{"formula": "YMn2Co4Ge6", "sg": "Cmmm", "xc": "r2SCAN meta-GGA", "magnetic moment [μB per atom]": 0.0}
{"formula": "orthorhombic In2Te3", "sg": "Imm2", "xc": "r2SCAN+rVV10", "magnetic moment [μB per atom]": 0.0}
{"formula": "tetragonal AgBaTeF", "sg": "P4/nmm", "xc": "r2SCAN+rVV10", "magnetic moment [μB per atom]": 0.0}
{"formula": "orthorhombic Ga6Co5Mn", "sg": "Immm", "xc": "r2SCAN meta-GGA", "magnetic moment [μB per atom]": 0.0}